At the RPBE on rescaled r2SCAN geometries level, the interstitial O-O pair in cubic copper (space group #225) (108 atoms in the defect-free supercell) (remark: not checked against measurements) shows a binding energy (of the most stable configuration found, positive if they attract) of 0.274 eV.